Computed values

At the ωB97M-V//ωB97X-D3(BJ) level, the gas-phase dissociative ionization e⁻ + SnCl3(hfac) → SnCl2(hfac) + Cl⁺ + 2 e⁻ (hfac: hexafluoroacetylacetonato) (remark: not checked against measurements) shows a thermochemical onset at 0 K of 16.41 eV.
At the PBE0-D3(BJ)//ωB97X-D3(BJ) level, gaseous MgCp(OSiMe3) (name: (cyclopentadienyl)(trimethylsiloxo)magnesium) (remark: not checked against measurements) shows a vertical ionization energy of 8.54 eV, an adiabatic ionization energy (rearranged cation) of 8.49 eV, an adiabatic electron affinity of 0.26 eV and a vertical detachment energy (VDE) of the anion of 1.07 eV.
According to r2SCAN on PBEsol geometries, Ti60C15N25 in amorphous form (generated by melt quenching) (remark: some light atoms bonded to each other; not fully relaxed; a learned potential made the glass) has an approximate fractional Ti character of the projected DOS at ε_F of 95 %, an approximate fractional C character of the projected DOS at ε_F of 2 % and an approximate fractional N character of the projected DOS at ε_F of 3 %.
At the r2SCAN level, the C_O-La_Hf associate in ordered Hf0.5Zr0.5O2 (Pc) (polar orthorhombic phase, Hf and Zr in alternate (001) planes, charge +1, on the O site with 2 Hf at 2.12 to 2.24 Å and 2 Zr at 2.15 to 2.26 Å, atom: Zr with 6 O at 2.04 to 2.22 Å and 1 C at 2.36 Å, 2.4 Å from the defect) shows a ground-state partial charge on zirconium from Bader analysis of 2.56 e and a defect-induced change in the Bader charge on zirconium of -0.11 e.
According to HSE06, the Zn_Al-V_Al associate in AlN (charge 0, spin 1, about Cs symmetry, nucleus: N with 3 Al at 1.88 to 1.90 Å, 3.55 Å from the atom with the most spin, mean of 2 alike) (remark: the ground state is unsure; may be spin-contaminated) has a ¹⁴N HFC principal value A_ii (lowest in magnitude) of -5.82 MHz, a ¹⁴N A-tensor eigenvalue of intermediate magnitude of -6.05 MHz, a principal ¹⁴N hyperfine coupling constant of largest magnitude of 50.6 MHz and a core-polarization correction to the ¹⁴N Fermi-contact hyperfine coupling of -18.7 MHz.
According to rev-vdW-DF2, an ordered monolayer of the alcohol C18H38O (R-OH → RO* + H*, R = octadecyl, H* on a surface anion) on bare rutile GeO2(110) (Γ = 2.8 molecules nm⁻², 1/cell) (remark: this kind of calculation missed its lab check; sensitive to the slab's thickness; such tilts were far too large) has a tilt angle of the tails relative to the surface normal of 61 deg.
At the r2SCAN level, an O atom (bonded to 2 Ga and 2 Zn; 2.45 Å from the defect) at an O vacancy (charge +2; the missing O was bonded to 4 Ga; nearest metals Ga at 2.0 Å, Ga at 2.1 Å, Ga at 2.3 Å, Ga at 2.4 Å and Ga at 3.6 Å) in amorphous Ga-Zn oxide (Ga:Zn = 5:1) (remark: such values missed their lab check; a learned potential made the glass; the sign means little, as η is near 1) shows a ¹⁷O quadrupole coupling constant (C_Q) of 3.75 MHz and an asymmetry parameter of the nuclear quadrupole interaction of 0.98.
At the r2SCAN level, a Ga atom (with a share of the trapped electrons; neighbours O at 1.84, 1.85 and 2.01 Å; nearest metal In at 2.68 Å; 1.64 Å from the defect) at an O vacancy (charge 0; the missing O was bonded to 2 In and 1 Ga; nearest metals In at 1.6 Å, Ga at 1.6 Å, In at 2.3 Å, In at 3.2 Å and Ga at 3.5 Å) in amorphous InGaO_x (In/Ga = 3/1) (remark: such values missed their lab check; a learned potential made the glass) shows a C_Q(⁷¹Ga) of 28.3 MHz and an asymmetry parameter of the nuclear quadrupole interaction of 0.28.
At the r2SCAN + T-matrix and Boltzmann transport level, Pt on Ga's site in zinc-blende GaAs (F-43m) (charge +1, no free-carrier scattering, 1e20 defects/cm³) (remark: this method missed its lab check on dopants that give free carriers; the defect's scattering is probably a little low; rough, as its electronic state depends on the k-points; rough, as its distortion may be an artifact of one k-point; sensitive to a small gap between the defect's levels) shows a thermal conductivity (lattice part, 200 K) of 16.1 W/(m·K), a thermal conductivity (lattice part, 400 K) of 11.0 W/(m·K) and a thermal conductivity (lattice part, 600 K) of 8.41 W/(m·K).
According to DD-PBE0 on HSE06 geometries, W on Hf's site next to Zr on Hf's site in monoclinic HfO2 (P21/c) (charge 0, spin 1, about C1 symmetry, nucleus: Zr with 7 O at 2.04 to 2.27 Å, part of the defect, 3.91 Å from the atom with the most spin) (remark: hardly checked against measurements for such a metal; the isotropic part is numerically unsure by about 3 MHz; the isotropic part lacks core polarization) has a ⁹¹Zr Fermi contact term A_iso of 1.04 MHz.
According to PBEsol ΔSCF on r2SCAN+rVV10 geometries, an O atom (bonded to O, and to Si of the surface) of intact adsorbed O3 on dried a-SiO2 slab with a free OH coverage of 1.4 nm⁻² and strained Si exposed at the surface (adsorbed at an areal density of 0.69/nm²) (remark: not checked against measurements; one small patch, and a learned potential made the glass; the surface is metastable, as it has a lower form; less sure, as electrons probably drifted into a level that the hole pulls down) has a chemical shift ΔE_b of the oxygen 1s binding energy relative to oxygen bonded to oxygen in O3 vapour of -3.23 eV.
At the PBE0-D3(BJ)//ωB97X-D3(BJ) level, the gas-phase dissociative ionization e⁻ + MnCp(CO)2(CNMe) → MnCp(CO)2 + CNMe⁺ + 2 e⁻ (CNMe: methyl isocyanide) (remark: the double hybrid and the other functionals disagree; a ground state's spin is unsure) shows a thermochemical onset at 0 K of 13.17 eV.